Calculated properties

single copper adatom on Al(111) whose surface layer is a quarter Pd / r²SCAN+rVV10 (remark: the added element's arrangement is assumed) / nearest-neighbor Al distance at the saddle point of the minimum-barrier hop: 2.32 Å / adatom height at the transition state of the easiest hop, relative to the clean surface's outermost atom: 1.64 Å / adatom spin moment magnitude (Hirshfeld) at the lowest-barrier hopping saddle point: 0.00 μB